DFT results

Calculations on In2W3Mo3S6 (P-6, No. 174) with DFT-HSE06 yield a calculated VBM–CBM gap of 0.50 eV.
Calculations on LiMg5Nb5O17(SO4) (P1, No. 1) with r²SCANh yield a calculated VBM–CBM gap of 4.97 eV.
Calculations on YSiTe3 (P2_1/c, No. 14) with DD-RSH-CAM with spin-orbit coupling yield a calculated VBM–CBM gap of 1.77 eV.
With DD-r²SCANH with spin-orbit coupling, we obtain for NaCaCuSi (Pmn21) a calculated VBM–CBM gap of 0.31 eV.
With r²SCAN+rVV10, we obtain for Bi3O4I (Pna2_1, No. 33) a calculated VBM–CBM gap of 3.04 eV.
Calculations on TeSe (P3_221, No. 154) with HSE06+D3 yield a calculated VBM–CBM gap of 0.83 eV. Measurements on Se0.5Te0.5 (alloy, P3121) find an optical gap of 0.75 eV (approximate, nominal composition, optical absorption).
Calculations on 3R-WS2 with DD-r²SCANH with spin-orbit coupling yield a calculated VBM–CBM gap of 1.49 eV. Experiment gives it an optical gap of 2.07 eV (3R).
Calculations on ScZr4ZnSb2 (I4/mcm) with r²SCAN+rVV10 yield a calculated VBM–CBM gap of 0.00 eV.
Calculations on Na5InTe3 (Pnma, No. 62) with DFT-HSE06 yield a calculated VBM–CBM gap of 2.27 eV.
Calculations on BaPtO3 (Pbca, No. 61) with DFT-r2SCAN yield a calculated VBM–CBM gap of 2.35 eV.
With DFT-r2SCAN, we obtain for ReAl2 (I4/mmm, No. 139) a calculated VBM–CBM gap of 0.00 eV.
Calculations on TmAuS2 (Pnma) with DFT-HSE06 (remark: 4f levels left out) yield a calculated VBM–CBM gap of 3.00 eV.
With DFT-HSE06, we obtain for Lu2Se3 (R-3m, No. 166) a calculated VBM–CBM gap of 2.51 eV.
With r²SCANh, we obtain for FeCr7N16 (P-6m2, No. 187) a calculated VBM–CBM gap of 0.78 eV.
Calculations on Li3Ga4Se8 (P-4) with r²SCAN+rVV10 yield a calculated VBM–CBM gap of 0.00 eV.
Calculations on Cd2BeTe3 (Cmc2_1, No. 36) with DFT-HSE06 yield a calculated VBM–CBM gap of 2.31 eV.